Computed values

Calculations on the gas-phase dissociative electron attachment e⁻ + CHFBrI → CHFBr⁻ + I with B2GP-PLYP-D3(BJ)//ωB97X-D3(BJ) (remark: not checked against measurements) yield a thermochemical threshold energy at 0 K of 0.77 eV.
Calculations on electron-impact ion-pair formation from gas-phase As(O)H giving AsH⁺ and O⁻ with ωB97M-V//ωB97X-D3(BJ) (remark: not checked against measurements) yield a thermochemical threshold energy at 0 K of 12.52 eV.
Calculations on the gas-phase dissociative ionization e⁻ + SiCl2(OH)2 → SiCl2(OH) + OH⁺ + 2 e⁻ with r2SCAN-D4//ωB97X-D3(BJ) (remark: not checked against measurements) yield a thermochemical threshold energy at 0 K of 18.40 eV.
Calculations on the gas-phase dissociative ionization e⁻ + Ni(CO)2(SMe2) → Ni(CO)(SMe2)⁺ + CO + 2 e⁻ with r2SCAN-D4//ωB97X-D3(BJ) (remark: not checked against measurements; the double hybrid and the other functionals disagree) yield a thermochemical threshold energy at 0 K of 8.77 eV.